Computed values

According to HSE06, Hg₃ZnSTe₃ [R3m, #160] (remark: doubtful: it includes the strain energy of another functional's geometry) has a formation energy of -0.31 eV/atom.

According to sX-LDA, Ba₂Sr₂Se₃Te [Pmmm, #47] has a calculated VBM–CBM gap of 2.20 eV.

At the PBEsol level, Y₄Au₃Zn [P4/mmm, #123] shows a calculated VBM–CBM gap of 0.00 eV.

According to PBEsol+U+D3(BJ), K₂Li₄UO₆ [P3̄m1, #164] (remark: doubtful) has a mh* (harmonic average over directions) of 2.210 mₑ.

At the mBJ level, Ba₃As₂S₈ [P3̄m1, #164] (+1.5% biaxial strain in the (0001) plane) shows an energy at which optical absorption first reaches 10 per micrometre of 3.708 eV, a 589 nm reflectivity of 15.54 %, a refractive index at 589 nm of 2.301, an optical extinction coefficient at a wavelength of 589 nm of 0.000, a refractive index at 193 nm of 2.536 and an optical extinction coefficient at a wavelength of 193 nm of 1.644.

At the rVV10 level, POF [P2₁, #4] (+1.2% uniaxial strain along [001]) shows a conduction-band effective mass of 1.52 mₑ.

At the r2SCAN level, Sc₆Co₂Ru₃ [Immm, #71] shows a calculated density of 6.090 g/cm3, an average distance from each atom to its closest neighbor of 2.688 angstrom, a lattice constant a of 4.487 angstrom, a b-axis length of 6.275 angstrom, a c of 13.38 angstrom and a mean distance d_avg of the 8 nearest atoms from the Co site of 2.730 angstrom.

According to LDA, Ba₅Se₄Te [I4/m, #87] has a mh* (harmonic average over directions) of 0.407 mₑ.

According to WC, Sc₄LiCu₂Zn [R3̄m, #166] has a calculated VBM–CBM gap of 0.00 eV.

At the PBEsol level, Mn4Si7 [P-4c2] (-0.8% uniaxial strain along [001]) (remark: doubtful) shows an average ε∞ of 26.04 and a n∞ (orientational average) of 5.103.

At the r2SCAN level, Cu₂GeS₃ [Imm2, #44] shows an average volume per atom of 18.3 Å^3/atom.

At the PBEsol level, FePt₆Ni [P4/mmm, #123] (-1% biaxial strain in the (001) plane) (remark: doubtful) shows an electron spin polarization in an energy window around EF of -23.13 %.

At the LDA level, Co3Pd [P63/mmc] (spins ferromagnetic) (remark: doubtful: it includes the strain energy of another functional's geometry) shows a formation energy of 0.07 eV/atom.

According to HSE06, Ni2AuAl4 [R-3m] has a calculated VBM–CBM gap of 0.00 eV.

According to PBEsol, BaV₅O₈ [P4/m, #83] has a DOS within ~0.4 eV of EF of 0.351 states/eV per atom, a shear modulus (VRH average) of 120.9 GPa, an E_Hill of 301.5 GPa, an elastic stiffness constant C11 of 314.1 GPa, an elastic stiffness constant C12 of 131.7 GPa and an elastic stiffness constant C13 of 97.76 GPa.

At the HSE06 level, CuInSi2O6 [R3] shows a calculated lowest direct bandgap of 2.349 eV.